{"compound": "OsSbSe", "space_group": "P2_1/c", "method": "HSE06 + SOC", "intrinsic σ/τ along the most conductive axis at 900 K [×10¹⁸ per Ω m s]": 0.00077, "relaxation-time-normalized conductivity at 900 K (undoped, second-highest principal value) [×10¹⁸ per Ω m s]": 0.00070, "smallest eigenvalue of the σ/τ tensor at zero doping and 900 K [×10¹⁸ per Ω m s]": 0.00039}
{"compound": "Ti2TeSe6", "space_group": "C2/m", "method": "r2SCAN + SOC", "remark": "The undoped crystal's own electrons and holes change the coefficient by 10 μV/K or more up to 10¹⁹ per cm³ at 300 K, up to 10²⁰ at 600 K and up to 10²⁰ at 900 K, and the second set's often at heavier doping and lower temperature too. Those values hang on the gap, and on giving electrons and holes the same relaxation time. r2SCAN usually makes a gap too narrow. HSE06 gives these bands a gap of 0.38 eV", "intrinsic conductivity per unit relaxation time (σ/τ) at T = 300 K [×10¹⁸ per Ω m s]": 0.76, "intrinsic conductivity per unit relaxation time (σ/τ) at T = 600 K [×10¹⁸ per Ω m s]": 3.1, "intrinsic conductivity per unit relaxation time (σ/τ) at T = 900 K [×10¹⁸ per Ω m s]": 6.5}
{"compound": "ErAgW2O8", "space_group": "C2/m", "method": "r²SCAN", "high-frequency dielectric constant ε∞": 4.51, "ionic permittivity": 10.6, "index of refraction": 2.12, "birefringence": 0.120, "sub-bandgap reflectance": 0.129, "electronic contribution to the polarizability [Å³ per formula unit]": 19.3}
{"compound": "Zr2Ni2GaSb", "space_group": "I-42d", "system": "p-type carriers", "method": "r2SCAN + SOC", "remark": "The undoped crystal's own electrons and holes change the coefficient by 10 μV/K or more up to 10¹⁸ per cm³ at 600 K and up to 10²⁰ at 900 K, and the second set's often at heavier doping and lower temperature too. Those values, of which some even have their sign reversed, hang on the gap, and on giving electrons and holes the same relaxation time. HSE06 gives these bands a gap of 0.71 eV", "highest power factor normalised by the relaxation time at 300 K [×10¹⁰ W/(m K² s)]": 25, "highest power factor normalised by the relaxation time at 600 K [×10¹⁰ W/(m K² s)]": 45, "highest power factor normalised by the relaxation time at 900 K [×10¹⁰ W/(m K² s)]": 51}
{"compound": "Ca3ZnON2", "space_group": "P4/mmm", "method": "r2SCAN + SOC", "remark": "The undoped crystal's own electrons and holes change the coefficient by 10 μV/K or more up to 10¹⁹ per cm³ at 900 K, and the second set's often at heavier doping and lower temperature too. Those values hang on the gap, and on giving electrons and holes the same relaxation time. r2SCAN usually makes a gap too narrow. HSE06 gives these bands a gap of 1.47 eV", "S_undoped(600 K) with DOS scattering [uV/K]": 160, "S_undoped(900 K) with DOS scattering [uV/K]": 81}
{"compound": "cesium aluminate (CsAlO2)", "space_group": "Fd-3m", "system": "electron carriers", "method": "r2SCAN + SOC", "thermopower S with 1e+18 carriers/cm³ at 900 K [uV/K]": -619, "thermopower S with 1e+19 carriers/cm³ at 900 K [uV/K]": -426, "thermopower S with 1e+20 carriers/cm³ at 900 K [uV/K]": -269, "thermopower S with 1e+21 carriers/cm³ at 900 K [uV/K]": -173}
{"compound": "BaCa2(CO3)2F2", "space_group": "Cmcm", "system": "evaluated at temperature T = 300 K", "method": "r²SCAN", "κL along a in a single 100 nm grain [W/(m·K)]": 1.7, "κL ∥ b (within one 100 nm grain) [W/(m·K)]": 1.5, "κL along c in a single 100 nm grain [W/(m·K)]": 1.9}
{"compound": "BaAg2SiSe4", "space_group": "I-42m", "system": "p-type carriers", "method": "HSE06 + SOC", "highest power factor normalised by the relaxation time at 300 K [×10¹⁰ W/(m K² s)]": 2.7, "highest power factor normalised by the relaxation time at 600 K [×10¹⁰ W/(m K² s)]": 8.2, "highest power factor normalised by the relaxation time at 900 K [×10¹⁰ W/(m K² s)]": 18}
{"compound": "spinel HgAl2S4", "method": "r²SCAN", "static k value": 13}
{"compound": "β-aluminum titanate", "space_group": "Cmcm", "system": "O 1s level, reference: IrO2, in space group 136", "method": "r²SCAN", "core-level binding energy referenced to the VBM [eV]": 528.36, "core-electron binding energy shift (ΔCEBE) [eV]": -1.64, "core-level shift excluding final-state screening [eV]": -3.67, "relaxation contribution to the binding energy shift [eV]": 2.04}
{"compound": "Rb3AcNb2O8", "space_group": "P-3m1", "method": "r²SCAN", "remark": "has imaginary modes", "largest imaginary phonon frequency [cm^-1]": -48, "frequency of the highest phonon mode [cm^-1]": 911, "highest Γ-point LO phonon wavenumber [cm^-1]": 910}
{"compound": "mercury(I) sulfate (Hg2SO4)", "space_group": "P2/c", "system": "p-type carriers", "method": "r2SCAN + SOC", "thermopower S with 1e+18 carriers/cm³ at 300 K [uV/K]": 433, "thermopower S with 1e+19 carriers/cm³ at 300 K [uV/K]": 240, "thermopower S with 1e+20 carriers/cm³ at 300 K [uV/K]": 86, "thermopower S with 1e+21 carriers/cm³ at 300 K [uV/K]": 23}